Calculated properties

## MoTeS/MoS<sub>2</sub> vdW heterojunction
r²SCAN+rVV10 results
interlayer binding energy per unit area: 17.7 meV/Å²
interlayer separation: 3.36 Å
interface dipole (ID): 0.0305 eV

## Sn(100) on N-ended Ta2N(−12−11) (ε-Fe2N structure)
r²SCAN+rVV10 results
interfacial cleavage energy: 1.83 J m⁻²
Young–Dupré contact angle: 0 deg
interface spacing: 1.80 Å

## a-HfSiO<sub>4</sub>–Mo<sub>3</sub>Re interface
DFT-r2SCAN results
remark: a learned potential made the glass
vacuum work function of the separated metal slab: 3.89 eV
unrelaxed W<sub>ad</sub>: 1.81 J m⁻²

## Fm-3m Pt(100) on P4/nmm LaCuOSe(102)
r²SCAN+rVV10 with HSE06 band edges results
remark: this method failed a lab check: a barrier's change between two metals on one substrate
n-type Schottky barrier height: 1.92 eV
p-type Schottky barrier height: 0.700 eV

## rhombohedral Ti<sub>5</sub>Al<sub>2</sub>C<sub>3</sub> (0001)/hexagonal MgB<sub>2</sub> (0001) junction
r²SCAN+rVV10 results
work of separation (WoS): 8.06 J m⁻²
shortest interfacial contact distance: 2.42 Å
V<sub>CPD</sub>: -1.21 eV

## Zn<sub>4</sub>CaLi<sub>2</sub> (space group I4/mmm, #139)
DFT-r2SCAN results
average volume per atom: 17.1 Å³/atom

## Pd<sub>5</sub>Li<sub>2</sub>P<sub>3</sub> (space group C2/c, #15)
DFT-r2SCAN results
D<sub>calc</sub>: 6.94 g/cm3
formation energy with respect to competing phases: 34 meV per atom
E<sub>coh</sub>: 3.98 eV atom⁻¹
DOS at the Fermi level: 0.28 per eV per atom

## cubic HfO<sub>2</sub> (110)/orthorhombic ScAlN<sub>2</sub> (110) [wurtzite (10-10)] junction
r²SCAN+rVV10 results
work of separation (WoS): 2.59 J m⁻²
shortest interfacial contact distance: 2.07 Å
dipole-induced potential shift at the interface: 1.40 eV

## AlOCl on In2Se3-tet
r²SCAN+rVV10 results
interlayer binding energy per unit area: 10.4 meV/Å²
interlayer separation: 3.44 Å
interface dipole (ID): -0.0834 eV

## Mo<sub>x</sub>W<sub>1−x</sub>Se<sub>2</sub> (x = 0.25)/HfSe<sub>2</sub> vdW heterojunction
HSE06 with r²SCAN's spin-orbit shift results
theoretical energy gap of the bottom layer: 1.13 eV
theoretical energy gap of the top layer: 1.74 eV

## tetragonal K<sub>2</sub>HgO<sub>2</sub> (110)/TiO<sub>2</sub> (101) (I4<sub>1</sub>/amd) heterostructure
r²SCAN+rVV10 with HSE06 band edges results
VBO (film relative to the substrate): 0.468 eV
CBO (film relative to the substrate): 0.163 eV

## MgLa<sub>4</sub> (space group I4/mmm, #139)
DFT-r2SCAN results
in-plane strain ε at the optimal symmetry-retaining epitaxial match with diamond(001): 7.6 %
minimum matching area A<sub>min</sub> on diamond(001) for a misfit tolerance of 2%: 57 Å²
lattice mismatch strain with (001) diamond for the best simple match that retains symmetry: 7.6 %
misfit strain for the best simple match to diamond(001): 7.6 %

## Mo0.75W0.25S2 on PtTe2
r²SCAN+rVV10 with HSE06 band edges results
remark: this method failed a lab check: barrier for holes
VBO (bottom layer relative to the top layer): 1.50 eV

## orthorhombic Ru<sub>2</sub>Si (010)/tetragonal HfO<sub>2</sub> (100) junction
r²SCAN+rVV10 results
remark: this method failed a lab check: work of separation
work of separation (WoS): 1.63 J m⁻²

## Pm-3m ScPd3(100) on Im-3m W(100), fit 3
r²SCAN+rVV10 results
work of separation (WoS): 4.25 J m⁻²
shortest interfacial contact distance: 2.49 Å
V<sub>CPD</sub>: 0.228 eV

## C2/m Ni3Sn4(001) on Pm-3m Mg3NF3(100)
r²SCAN+rVV10 results
shortest interfacial contact distance: 2.32 Å
dipole-induced potential shift at the interface: 1.36 eV